crystal  system  method  remark  result
atomic C adlayer on Al-terminated Ni₂Al₃(10-11)  1.21 nm² cell  RPBE//rev-vdW-DF2  not checked against measurements; the surface itself rearranges; at best metastable in rev-vdW-DF2; lies above a mixture of thinner and denser layers in rev-vdW-DF2  mean formation energy per adsorbate at 10.8 per nm², against CH₄(g) and H₂(g) 2.47 eV
adlayer of atomic Cu on Al/Cu-terminated θ-CuAl2(101)  1.41 nm² cell  RPBE//rev-vdW-DF2  not checked against measurements; the surface itself rearranges; lies above a mixture of thinner and denser layers in rev-vdW-DF2  E_f per adsorbate at 4.3 nm⁻² (average, referenced to bulk Cu) -0.13 eV
adsorbed CH3C5H4 layer on iridium (100)  1.19 nm² cell  optB88-vdW//rev-vdW-DF2  not checked against measurements; a forced packing, past saturation  mean formation energy per adsorbate at 4.2 per nm², against CH₄(g) and H₂(g) 4.97 eV
an adlayer of C2H5 on Al-terminated D023-ZrAl3(110)  1.47 nm² cell  optB88-vdW//rev-vdW-DF2  not checked against measurements  mean formation energy per adsorbate at 0.7 per nm², against CH₄(g) and H₂(g) 0.89 eV; mean formation energy per adsorbate at 2.0 per nm², against CH₄(g) and H₂(g) 0.85 eV; mean formation energy per adsorbate at 4.1 per nm², against CH₄(g) and H₂(g) 0.89 eV; mean formation energy per adsorbate at 4.8 per nm², against CH₄(g) and H₂(g) 0.91 eV; mean formation energy per adsorbate at 5.4 per nm², against CH₄(g) and H₂(g) 0.98 eV; mean formation energy per adsorbate at 6.1 per nm², against CH₄(g) and H₂(g) 1.06 eV